DFT results

amorphous Ga-Zn oxide (Ga:Zn = 1:2), Zn atom (bonded to 4 O; 2.93 Å from the defect) at interstitial H (charge +1; as a hydroxyl; nearest metals Zn at 2.2 Å, Ga at 2.5 Å, Zn at 2.5 Å, Zn at 2.9 Å and Ga at 3.0 Å) by HSE06 on r2SCAN geometries (remark: such values missed their lab check; a learned potential made the glass; the sign means little, as η is near 1) => ⁶⁷Zn NQCC (C_Q) -24.9 MHz
amorphous In-Zn oxide (In:Zn = 1:1), Zn atom (bonded to 4 O; 2.85 Å from the defect) at an O vacancy holding two H (charge +2; as one H on metal and a hydroxyl; the missing O was bonded to 3 In and 1 Zn; nearest metals Zn at 1.8 Å, In at 2.2 Å, In at 2.3 Å, In at 2.8 Å and In at 3.0 Å) by r2SCAN (remark: such values missed their lab check; a learned potential made the glass) => ⁶⁷Zn NQCC (C_Q) 11.1 MHz, quadrupole asymmetry parameter η 0.86
amorphous indium-zinc oxide (1:3 In:Zn), Zn atom (bonded to 4 O; 2.50 Å from the defect) at an O vacancy (charge +2; the missing O was bonded to 2 In and 2 Zn; nearest metals Zn at 2.1 Å, Zn at 2.5 Å, In at 2.5 Å, Zn at 2.9 Å and In at 2.9 Å) by r2SCAN (remark: such values missed their lab check; a learned potential made the glass; includes a lasting rearrangement of the glass) => ⁶⁷Zn NQCC (C_Q) 37.9 MHz, quadrupole asymmetry parameter η 0.43
a-In–Ga–Zn–O with cation ratio In:Ga:Zn = 1:3:6, Zn atom (bonded to 5 O; 2.51 Å from the defect) at two interstitial H from a split H2 (charge 0; as one H on metal and a hydroxyl; the metals nearest to either H are Zn at 1.7 Å, Zn at 1.8 Å, Ga at 2.3 Å, Zn at 2.5 Å and In at 2.7 Å) by HSE06 on r2SCAN geometries (remark: such values missed their lab check; a learned potential made the glass; the sign means little, as η is near 1) => ⁶⁷Zn NQCC (C_Q) 8.8 MHz
amorphous gallium-zinc oxide (1:1 Ga:Zn), Zn atom (bonded to 4 O; 3.26 Å from the defect) at an O vacancy holding one H (charge -1; as H on metal; the missing O was bonded to 2 Ga and 1 Zn; nearest metals Zn at 1.7 Å, Ga at 1.7 Å, Ga at 2.1 Å, Zn at 3.4 Å and Ga at 3.5 Å) by HSE06 on r2SCAN geometries (remark: such values missed their lab check; a learned potential made the glass; metals trap two of the electrons) => ⁶⁷Zn NQCC (C_Q) 13.6 MHz
amorphous indium-zinc oxide (1:5 In:Zn), Zn atom (bonded to 4 O at 1.93 to 1.99 Å) (the lower in coupling of 2 such), non-defective cell, melt-quench realization 4 by r2SCAN (remark: such values missed their lab check; a learned potential made the glass) => ⁶⁷Zn NQCC (C_Q) -17.9 MHz, quadrupole asymmetry parameter η 0.81
amorphous gallium-zinc oxide (1:5 Ga:Zn), Zn atom (neighbours O at 1.90, 1.96, 1.96 and 2.01 Å; nearest metal Zn at 2.59 Å; 3.76 Å from the defect) at an O vacancy (charge +2; the missing O was bonded to 1 Ga and 2 Zn; nearest metals Ga at 2.4 Å, Zn at 2.7 Å, Zn at 2.7 Å, Zn at 2.7 Å and Zn at 2.8 Å) by HSE06 on r2SCAN geometries (remark: such values missed their lab check; a learned potential made the glass; the sign means little, as η is near 1) => ⁶⁷Zn NQCC (C_Q) -17.8 MHz, quadrupole asymmetry parameter η 0.88
amorphous indium-zinc oxide (1:2 In:Zn), Zn atom (bonded to 4 O; 3.16 Å from the defect) at an O vacancy (charge +2; the missing O was bonded to 2 In and 2 Zn; nearest metals Zn at 2.3 Å, Zn at 2.3 Å, In at 2.7 Å, In at 3.0 Å and Zn at 3.0 Å) by HSE06 on r2SCAN geometries (remark: such values missed their lab check; a learned potential made the glass) => ⁶⁷Zn NQCC (C_Q) 21.0 MHz
a-In–Ga–Zn–O with cation ratio In:Ga:Zn = 3:2:1, Zn atom (bonded to 5 O; 2.94 Å from the defect) at an O vacancy (charge 0; the missing O was bonded to 2 In, 1 Ga and 1 Zn; nearest metals Ga at 1.5 Å, In at 2.1 Å, In at 2.6 Å, Zn at 2.9 Å and Zn at 3.0 Å) by HSE06 on r2SCAN geometries (remark: such values missed their lab check; a learned potential made the glass) => ⁶⁷Zn NQCC (C_Q) 30.8 MHz
a-In–Ga–Zn–O with cation ratio In:Ga:Zn = 1:1:4, Zn atom (bonded to 4 O; 2.95 Å from the defect) at interstitial H (charge -1; as H on metal; nearest metals Zn at 1.6 Å, Zn at 1.8 Å, Zn at 2.7 Å, Zn at 3.0 Å and Ga at 3.1 Å) by LAK on r2SCAN geometries (remark: such values missed their lab check; a learned potential made the glass; usually not the lowest form at this charge) => ⁶⁷Zn NQCC (C_Q) -14.2 MHz
amorphous-phase InGaZnO4, Zn atom (neighbours O at 2.08, 2.13, 2.15 and 2.15 Å; H at 1.58 Å; nearest metal Zn at 2.73 Å; 1.58 Å from the defect) at an O vacancy with one H 2.7 Å away (charge -1; as H on metal; the missing O was bonded to 1 In and 3 Zn; the metals nearest to the vacant site are In at 1.4 Å, Zn at 2.2 Å, Zn at 2.4 Å, Zn at 3.0 Å and In at 3.2 Å) by HSE06 on r2SCAN geometries (remark: such values missed their lab check; a learned potential made the glass; metals trap two of the electrons, and in HSE06 such forms are almost never as stable as charge +1; includes a lasting rearrangement of the glass) => ⁶⁷Zn NQCC (C_Q) -24.6 MHz, quadrupole asymmetry parameter η 0.77
amorphous In-Zn oxide (In:Zn = 2:1), Zn atom (bonded to 4 O; 3.60 Å from the defect) at an O vacancy (charge 0; the missing O was bonded to 3 In; nearest metals In at 1.6 Å, In at 2.0 Å, In at 2.1 Å, Zn at 3.6 Å and Zn at 3.6 Å) by HSE06 on r2SCAN geometries (remark: such values missed their lab check; a learned potential made the glass; the sign means little, as η is near 1) => ⁶⁷Zn NQCC (C_Q) 11.4 MHz
a-In–Ga–Zn–O with cation ratio In:Ga:Zn = 2:1:3, Zn atom (bonded to 4 O; 2.31 Å from the defect) at an O vacancy holding two H (charge +2; as one H on metal and a hydroxyl; the missing O was bonded to 4 In; nearest metals In at 2.2 Å, In at 2.2 Å, In at 2.5 Å, Zn at 3.0 Å and In at 3.1 Å) by LAK on r2SCAN geometries (remark: such values missed their lab check; a learned potential made the glass; includes a lasting rearrangement of the glass) => ⁶⁷Zn NQCC (C_Q) 24.3 MHz
amorphous Ga-Zn oxide (Ga:Zn = 2:1), Zn atom (bonded to 4 O; 3.82 Å from the defect) at interstitial H (charge -1; as a hydroxyl; nearest metals Ga at 2.3 Å, Zn at 2.4 Å, Ga at 2.5 Å, Ga at 2.5 Å and Zn at 2.7 Å) by LAK on r2SCAN geometries (remark: such values missed their lab check; a learned potential made the glass; metals trap two of the electrons; includes a lasting rearrangement of the glass) => ⁶⁷Zn NQCC (C_Q) -5.0 MHz